First-principles data

- KBe4As3 (P4/mmm): GGA-PBEsol volume 17.1 Å³ per atom
- Sr₃Pb₃N₂Bi₂ (#164), pressurized to 3 GPa: mBEEF volume 26.2 Å³ per atom
- Hf₂WS₂Se₄ (#156): r²SCAN+D3(BJ) volume 23.0 Å³ per atom
- Lu5Se4S (I4/mmm): r²SCAN+D3(BJ) volume 21.2 Å³ per atom